Simulation summary

Crystal; Space group; System; Functional; Remark; Defect formation energy [eV]
tetragonal Sr2Pt3AuGe4; P-4m2, No. 115; neutral germanium-site vacancy (site 2 of 3), 30-atom cell, from the pure elements; r2SCAN+SOC; doubtful: it includes the strain energy of another functional's geometry; 1.31
CaY2SnN; P4/mmm; neutral Ca-on-Y antisite, 30-atom cell, from the pure elements; TM; doubtful: it includes the strain energy of another functional's geometry; 0.19
triclinic In2GaPAs2; P1, No. 1; neutral gallium-site vacancy, 36-atom cell, from the pure elements; DFT-LDA; doubtful: it includes the strain energy of another functional's geometry; 3.72
trigonal Ba3AgSb2O9; P-3m1, No. 164; neutral hydrogen interstitial defect, 45-atom cell, from the pure elements; hybrid DFT (HSE06); doubtful: it includes the strain energy of another functional's geometry; -1.77
tetragonal Ca2AgIn8; P4/mmm, No. 123; neutral indium-site vacancy (site 1 of 3), 33-atom cell, from the pure elements; DFT (PBEsol); -; 0.76
tetragonal Ca2La4As3N2; I4/mmm, No. 139; neutral lanthanum on the calcium site, 33-atom cell, from the pure elements; DFT-LDA; doubtful: it includes the strain energy of another functional's geometry; -0.39
Cd5ZnS3Se3; Pm; neutral Cd interstitial, 24-atom cell, from the pure elements; SG4; -; 2.36
monoclinic IrPt4Pd3; C2/m, No. 12; neutral palladium on the iridium site, 32-atom cell, from the pure elements; rev-vdW-DF2; doubtful: it includes the strain energy of another functional's geometry; -0.37
tetragonal Mg3Zr; P4/mmm, No. 123; neutral hydrogen interstitial defect, 32-atom cell, Zr-rich; DFT (r2SCAN); -; -0.75
hexagonal Ta2CoAl3; P63/mmc, No. 194; neutral oxygen interstitial defect, 36-atom cell, from the pure elements; optPBE-vdW; doubtful: it includes the strain energy of another functional's geometry; -1.60
triclinic Ta6WC7; P-1, No. 2; neutral boron interstitial defect, 42-atom cell, from the pure elements; hybrid DFT (HSE06); doubtful: it includes the strain energy of another functional's geometry; 2.89
Ir4Ga3Al; P4/mmm; neutral He interstitial, 32-atom cell, from the pure elements; DFT (PBEsol); -; 4.78
tetragonal MgCdZn2Te4; I-4, No. 82; neutral cadmium on the zinc site (site 1 of 2), 40-atom cell, from the pure elements; DFT-LDA; doubtful: it includes the strain energy of another functional's geometry; 0.00
hexagonal Mg3Y3CuZnAl; P-6, No. 174; neutral aluminum on the magnesium site, 27-atom cell, from the pure elements; DFT (r2SCAN); -; -0.61
tetragonal Ti8Ru3Pd; P4/mmm, No. 123; neutral ruthenium-site vacancy (site 2 of 2), 48-atom cell, from the pure elements; PET-MAD-S 1.6 (machine-learned potential); -; 2.83
tetragonal Ti3Fe4Ga; P4/mmm, No. 123; neutral titanium-site vacancy (14-fold site), 32-atom cell, from the pure elements; DFT (PBEsol); -; 4.87
Ga6Al2N5As3; P1; neutral N vacancy (site 1 of 5), 32-atom cell, from the pure elements; DFT (r2SCAN); -; 2.32
tetragonal MgLa2Sn9; P4/mmm, No. 123; neutral tin-site vacancy (site 3 of 4), 24-atom cell, from the pure elements; PET-MAD-S 1.6 (machine-learned potential); -; 0.57
MgCd2Hg2S5; Imm2; neutral S interstitial, 30-atom cell, from the pure elements; DFT (PBEsol); -; 1.31
hexagonal Mo4AlGeC2; P-6m2, No. 187; neutral nitrogen interstitial defect, 32-atom cell, from the pure elements; PET-OMAD-S (machine-learned potential); -; -0.99
demicheleite-(Cl) (BiSCl); Pnma; neutral Bi interstitial, 24-atom cell, from the pure elements; optB88-vdW; -; 2.01
monoclinic TaWMoSe6; Cm, No. 8; neutral selenium-site vacancy (site 4 of 6), 27-atom cell, from the pure elements; DFT-LDA; doubtful: it includes the strain energy of another functional's geometry; 3.20
orthorhombic CaScAsO; Pmma, No. 51; neutral arsenic on the calcium site, 32-atom cell, from the pure elements; DFT (PBEsol); -; 4.85
PbSiO3; P2/c; neutral O interstitial, 60-atom cell, from the pure elements; DFT (PBEsol); -; 1.41
Ru3PdAl4; Pmmm; neutral Al vacancy (next to 6 Al, 2 Pd and 6 Ru), 32-atom cell, from the pure elements; DFT (r2SCAN); -; 4.47
tetragonal Ca2Ni3AlSi4; P-4m2, No. 115; neutral silicon-site vacancy (site 3 of 3), 30-atom cell, from the pure elements; DFT (r2SCAN); -; 1.97
orthorhombic Sr2Zn4Ga3Ge; C222, No. 21; neutral gallium-site vacancy (4-fold site), 30-atom cell, from the pure elements; mBEEF; doubtful: it includes the strain energy of another functional's geometry; 0.71
cubic Ti2MoAu; Fm-3m, No. 225; neutral titanium-site vacancy, 32-atom cell, from the pure elements; MACE-MPA-0 (machine-learned potential); -; 2.60
triclinic Y3PO3; P-1, No. 2; neutral oxygen-site vacancy (site 3 of 3), 28-atom cell, from the pure elements; DFT-LDA; doubtful: it includes the strain energy of another functional's geometry; 7.01
monoclinic Zr2Sn3Se10; C2/m, No. 12; neutral tin-site vacancy (site 2 of 2), 30-atom cell, from the pure elements; SG4; doubtful: it includes the strain energy of another functional's geometry; 2.66
tetragonal BaIrPtGa2; P4/nmm, No. 129; neutral gallium on the iridium site, 30-atom cell, from the pure elements; DFT (r2SCAN); -; 0.70
monoclinic Al4PAs3; Pm, No. 6; neutral aluminum on the phosphorus site, 32-atom cell, from the pure elements; hybrid DFT (HSE06); -; 4.40